DFT results

BaPd₄B (space group Pnma) (geometry optimized at the r²SCAN level, axis convention b < a < c) was studied in r²SCAN with spin–orbit coupling, where its ballistic conductance per area (across the (001) plane) equals 0.153 ×10¹⁵ S/m², its ballistic conductance per area (across the (100) plane) equals 0.329 ×10¹⁵ S/m², its ballistic conductance per area (across the (010) plane) equals 0.226 ×10¹⁵ S/m², its ballistic conductance per area (across the (110) plane) equals 0.271 ×10¹⁵ S/m², its ballistic conductance per area (across the (101) plane) equals 0.300 ×10¹⁵ S/m² and its ballistic conductance per area (across the (011) plane) equals 0.218 ×10¹⁵ S/m².

NiSi2P3 (space group Imm2) (r2SCAN structure, axes a < c < b) was studied in HSE06, where its ballistic conductance per area (across the (111) plane) equals 0.243 ×10¹⁵ S/m².

Lu2Ni3Si5 (space group Ibam) (r2SCAN structure, axes c < a < b) was studied in PBEsol, where its ballistic conductance per area (across the (111) plane) equals 0.334 ×10¹⁵ S/m².

Within r²SCAN with spin–orbit coupling, In3Te4 (space group R-3m) (r2SCAN structure) (remark: without dispersion, so weakly bound layers or chains may lie too far apart) is found to have a ballistic conductance per area (across the (0001) plane) of 0.0706 ×10¹⁵ S/m², a ballistic conductance per area (across the (10-10) plane) of 0.215 ×10¹⁵ S/m², a ballistic conductance per area (across the (11-20) plane) of 0.213 ×10¹⁵ S/m² and a ballistic conductance per area (across the (10-11) plane) of 0.214 ×10¹⁵ S/m².

Within r²SCAN with spin–orbit coupling, LuCd3 (space group Cmcm) (r2SCAN structure, axes c < a < b) is found to have a ballistic conductance per area (across the (001) plane) of 0.574 ×10¹⁵ S/m², a ballistic conductance per area (across the (100) plane) of 0.390 ×10¹⁵ S/m², a ballistic conductance per area (across the (010) plane) of 0.447 ×10¹⁵ S/m², a ballistic conductance per area (across the (110) plane) of 0.400 ×10¹⁵ S/m², a ballistic conductance per area (across the (101) plane) of 0.537 ×10¹⁵ S/m² and a ballistic conductance per area (across the (011) plane) of 0.564 ×10¹⁵ S/m².

NbPSe (space group Immm) (r2SCAN structure, axes a < b < c) was studied in LAK, where its ballistic conductance per area (across the (111) plane) equals 0.320 ×10¹⁵ S/m².

Within LAK, Ca₂MgPt₂ (space group Immm) (remark: not checked against measurements) is found to have a ballistic conductance per area (across the (001) plane) of 0.384 ×10¹⁵ S/m², a ballistic conductance per area (across the (100) plane) of 0.522 ×10¹⁵ S/m², a ballistic conductance per area (across the (010) plane) of 0.553 ×10¹⁵ S/m², a ballistic conductance per area (across the (110) plane) of 0.546 ×10¹⁵ S/m², a ballistic conductance per area (across the (101) plane) of 0.526 ×10¹⁵ S/m² and a ballistic conductance per area (across the (011) plane) of 0.521 ×10¹⁵ S/m².

Within r2SCAN, Ca₃Cu₂Al₇ (space group R3̄m) (r2SCAN lattice parameters and atomic positions) is found to have a ballistic conductance per area (across the (0001) plane) of 0.346 ×10¹⁵ S/m², a ballistic conductance per area (across the (10-10) plane) of 0.511 ×10¹⁵ S/m², a ballistic conductance per area (across the (11-20) plane) of 0.522 ×10¹⁵ S/m² and a ballistic conductance per area (across the (10-11) plane) of 0.506 ×10¹⁵ S/m².

Within r2SCAN, Ti₃AuH₃ (space group Pm3̄n) (r2SCAN lattice parameters and atomic positions) is found to have a ballistic conductance per area (across the (001) plane) of 0.430 ×10¹⁵ S/m², a ballistic conductance per area (across the (110) plane) of 0.431 ×10¹⁵ S/m² and a ballistic conductance per area (across the (111) plane) of 0.451 ×10¹⁵ S/m².

Within PBEsol, CaHgPb (space group P63/mmc) (r2SCAN structure) is found to have a ballistic conductance per area (across the (0001) plane) of 0.315 ×10¹⁵ S/m², a ballistic conductance per area (across the (10-10) plane) of 0.388 ×10¹⁵ S/m², a ballistic conductance per area (across the (11-20) plane) of 0.395 ×10¹⁵ S/m² and a ballistic conductance per area (across the (10-11) plane) of 0.410 ×10¹⁵ S/m².

Within r2SCAN, ZrOsSi (space group Pnma) (geometry optimized at the r²SCAN level, axis convention b < a < c) (remark: it has a gap, or nearly one, in some functional, so may be no metal) is found to have a ballistic conductance per area (across the (001) plane) of 0.0531 ×10¹⁵ S/m², a ballistic conductance per area (across the (100) plane) of 0.0500 ×10¹⁵ S/m², a ballistic conductance per area (across the (010) plane) of 0.0524 ×10¹⁵ S/m², a ballistic conductance per area (across the (110) plane) of 0.0516 ×10¹⁵ S/m², a ballistic conductance per area (across the (101) plane) of 0.0549 ×10¹⁵ S/m² and a ballistic conductance per area (across the (011) plane) of 0.0558 ×10¹⁵ S/m².

AgTe₃ (space group Im3̄m) (r2SCAN lattice parameters and atomic positions) was studied in r²SCAN with spin–orbit coupling (remark: without dispersion, so weakly bound layers or chains may lie too far apart; the lattice has imaginary phonons at 295 K in one or more functionals), where its ballistic conductance per area (across the (001) plane) equals 0.411 ×10¹⁵ S/m², its ballistic conductance per area (across the (110) plane) equals 0.502 ×10¹⁵ S/m² and its ballistic conductance per area (across the (111) plane) equals 0.555 ×10¹⁵ S/m².